Crystal, Space group, Case, Method, Remark, Result
ScSbSeTe2, -, "sheet, both in-plane lattice constants changed by +1.2%", PBEsol, -, mean distance to the nearest neighbour 2.875 Å; height between the outermost atoms 6.740 Å; shortest distance from Se to its first shell of neighbours 2.860 Å; longest distance from Se to its first shell of neighbours 3.028 Å
orthorhombic Cs3RbF4, Cmmm, "uniaxial ε_[100] = +1.5%, ε_⊥ = 0", PBE, -, mean distance to the nearest neighbour 2.994 Å; shortest distance from Rb to its first shell of neighbours 2.957 Å; longest distance from Rb to its first shell of neighbours 2.985 Å
orthorhombic InGaPSb, Pmm2, "ε_biax = -2.4% in the (001) plane, all other strains zero", PBE, -, mean distance to the nearest neighbour 2.515 Å; shortest distance from Sb to its first shell of neighbours 2.617 Å; longest distance from Sb to its first shell of neighbours 2.765 Å
CsAg2In2As3, P-4m2, "+1.5% biaxial strain in the (001) plane, other dimensions held", PBEsol, -, mean distance to the nearest neighbour 2.801 Å; shortest distance from In to its first shell of neighbours 2.748 Å; longest distance from In to its first shell of neighbours 3.183 Å
tetragonal Sn2GeSiO8, I-4, "ε_biax = +1.5% in the (100) plane, all other strains zero", PBEsol, -, mean distance to the nearest neighbour 1.797 Å; shortest distance from Sn to its first shell of neighbours 2.075 Å; longest distance from Sn to its first shell of neighbours 2.302 Å
NiAl, P-3m1, on the lattice of TiAl, PBEsol, -, mean distance to the nearest neighbour 2.463 Å; mean distance from the Ni site to its 12 nearest neighbours 2.722 Å
monoclinic InGaO3, Cm, under +0.75% shear between [010] and [100], PBE, -, mean distance to the nearest neighbour 1.977 Å; shortest distance from Ga to its first shell of neighbours 1.900 Å; longest distance from Ga to its first shell of neighbours 2.124 Å
CuAu-ordered Ga2PAs, P-4m2, "ε_biax = +1.6% in the (001) plane, all other strains zero", PBE, -, mean distance to the nearest neighbour 2.447 Å; shortest distance from Ga to its first shell of neighbours 2.432 Å; longest distance from Ga to its first shell of neighbours 2.491 Å
trigonal HgZnSSe, P3m1, "ε_biax = +1.6% in the (0001) plane, all other strains zero", PBEsol, -, mean distance to the nearest neighbour 2.471 Å; shortest distance from Hg to its first shell of neighbours 2.536 Å; longest distance from Hg to its first shell of neighbours 2.651 Å
Ni2PAsS2, P21, "+2% biaxial strain in the (001) plane, other dimensions held", PBE, -, mean distance to the nearest neighbour 2.271 Å; shortest distance from As to its first shell of neighbours 2.318 Å; longest distance from As to its first shell of neighbours 2.429 Å
rhombohedral GaAlO3, R-3, "ε_biax = +2.4% in the (10-10) plane, all other strains zero", PBE, -, mean distance to the nearest neighbour 1.925 Å; shortest distance from Al to its first shell of neighbours 1.907 Å; longest distance from Al to its first shell of neighbours 2.017 Å
trigonal TaW5CN5, P3m1, constrained to the TaNb5CN5 lattice, r2SCAN, -, mean distance to the nearest neighbour 2.165 Å; mean distance from the W site to its 6 nearest neighbours 2.225 Å
hexagonal ScNi2Se3F, P-6m2, constrained to the ScZn2Se3F lattice, PBEsol, -, mean distance to the nearest neighbour 2.432 Å; mean distance from the Ni site to its 6 nearest neighbours 2.544 Å
hexagonal ScBN2, P-62m, constrained to the GaBN2 lattice, r2SCAN+rVV10, -, mean distance to the nearest neighbour 1.535 Å; mean distance from the Sc site to its 3 nearest neighbours 1.903 Å
Bi4Si3O12, I-43d, "+1.6% uniaxial strain along [001], other dimensions held", PBEsol, -, mean distance to the nearest neighbour 1.758 Å; shortest distance from Bi to its first shell of neighbours 2.186 Å; longest distance from Bi to its first shell of neighbours 2.199 Å
Pd2Ni5, Immm, on the lattice of Fe2Ni5, PBE, -, mean distance to the nearest neighbour 2.402 Å; mean distance from the Pd site to its 12 nearest neighbours 2.538 Å
orthorhombic CsScSeTe, Fmmm, constrained to the CsAlSeTe lattice, PBE, -, mean distance to the nearest neighbour 2.861 Å; mean distance from the Sc site to its 4 nearest neighbours 2.686 Å
InAsS4, -, "sheet, both in-plane lattice constants changed by +1%", PBE, -, mean distance to the nearest neighbour 2.463 Å; height between the outermost atoms 2.885 Å; shortest distance from As to its first shell of neighbours 2.402 Å; longest distance from As to its first shell of neighbours 2.481 Å
MnSb2Se2Te2, -, sheet, PBE, -, mean distance to the nearest neighbour 2.843 Å; height between the outermost atoms 10.41 Å; lattice constant a 4.157 Å; mean distance from the Sb site to its 3 nearest neighbours 2.812 Å
L1₁-ordered PtCu, -, "ε_biax = +1% in the (0001) plane, all other strains zero", r2SCAN, -, mean distance to the nearest neighbour 2.653 Å; shortest distance from Cu to its first shell of neighbours 2.653 Å; longest distance from Cu to its first shell of neighbours 2.751 Å
Sn5Bi, R-3m, on the lattice of In5Bi, PBE, -, mean distance to the nearest neighbour 3.122 Å; mean distance from the Sn site to its first shell of neighbours 3.316 Å
SrHfO3, P4/mbm, "-4.5% biaxial strain in the (110) plane, other dimensions held", PBEsol, -, mean distance to the nearest neighbour 2.101 Å; shortest distance from O to its first shell of neighbours 1.977 Å; longest distance from O to its first shell of neighbours 2.069 Å
SrAl2Te4, I422, on the lattice of BaAl2Te4, PBEsol, -, mean distance to the nearest neighbour 2.774 Å; mean distance from the Sr site to its 8 nearest neighbours 3.547 Å
orthorhombic SiGe, Imm2, "ε_biax = -1.5% in the (001) plane, all other strains zero", PBEsol, -, mean distance to the nearest neighbour 2.352 Å; shortest distance from Si to its first shell of neighbours 2.345 Å; longest distance from Si to its first shell of neighbours 2.406 Å
rhombohedral Sr2HgB2O6, R-3m, constrained to the Ba2HgB2O6 lattice, r2SCAN, -, mean distance to the nearest neighbour 1.735 Å; mean distance from the Sr site to its 12 nearest neighbours 2.895 Å
rhombohedral B4N3P, R-3m, under +1.5% shear between [1-100] and [11-20], r2SCAN+D3(BJ), -, mean distance to the nearest neighbour 1.505 Å; shortest distance from B to its first shell of neighbours 1.449 Å; longest distance from B to its first shell of neighbours 1.492 Å
KLiSe, P4/nmm, "+1.6% uniaxial strain along [100], other dimensions held", PBEsol, -, mean distance to the nearest neighbour 2.846 Å; shortest distance from Li to its first shell of neighbours 2.621 Å; longest distance from Li to its first shell of neighbours 2.655 Å
orthorhombic In2Ga2SeTe3, Fmm2, under +5.4% shear between [010] and [100], PBE, -, mean distance to the nearest neighbour 2.769 Å; shortest distance from Se to its first shell of neighbours 2.465 Å; longest distance from Se to its first shell of neighbours 2.465 Å
rhodochrosite (MnCO3), R-3c, "+2% biaxial strain in the (10-10) plane, other dimensions held", r2SCAN, -, mean distance to the nearest neighbour 1.476 Å; shortest distance from O to its first shell of neighbours 1.295 Å; longest distance from O to its first shell of neighbours 1.295 Å
cubic TlSrHg2, Fm-3m, constrained to the NaSrHg2 lattice, PBEsol, -, mean distance to the nearest neighbour 3.302 Å; mean distance from the Tl site to its 8 nearest neighbours 3.302 Å
rhombohedral phosphorus triiodide, R-3, at a pressure of 2 GPa, r2SCAN+D3(BJ), doubtful, mean distance to the nearest neighbour 2.508 Å; shortest distance from I to its first shell of neighbours 2.508 Å; longest distance from I to its first shell of neighbours 2.508 Å
Mn2SSe, P3m1, on the lattice of Zn2SSe, PBEsol, -, mean distance to the nearest neighbour 2.347 Å; mean distance from the Mn site to its 4 nearest neighbours 2.383 Å